{"compound": "Ca2CuPo4O10Cl2", "space_group": "P-1", "method": "r²SCAN+U", "mean net atomic charge of Ca from Bader analysis [e]": 1.65, "mean net atomic charge of Cu from Bader analysis [e]": 1.18, "mean net atomic charge of Po from Bader analysis [e]": 2.29, "mean net atomic charge of Cl from Bader analysis [e]": -0.76, "mean net atomic charge of O from Bader analysis [e]": -1.21}
{"compound": "HI2", "space_group": "C2/m", "method": "r²SCAN+rVV10", "unscreened free-carrier plasma energy ħω_p [eV]": 2.06, "lowest principal unscreened plasma frequency [eV]": 0.11, "lowest volume plasmon energy E_p [eV]": 2.26, "spectral width of the transmission window above the plasmon [eV]": 0.00, "solar absorptance of an opaque sample [%]": 72, "daylight transmission at 10 nm thickness [%]": 90}
{"compound": "LaNiSb", "space_group": "I41md", "method": "r²SCAN", "unscreened free-carrier plasma energy ħω_p [eV]": 1.96, "lowest principal unscreened plasma frequency [eV]": 1.40, "lowest volume plasmon energy E_p [eV]": 13.33, "solar absorptance of an opaque sample [%]": 54, "daylight transmission at 10 nm thickness [%]": 37, "width of the photon-energy range with hyperbolic dispersion [eV]": 0.00}
{"compound": "Pt4AuZn", "space_group": "P4/mmm", "method": "r²SCAN", "average Bader volume of Pt [Å^3]": 16.4, "average Bader volume of Au [Å^3]": 16.1, "average Bader volume of Zn [Å^3]": 9.9}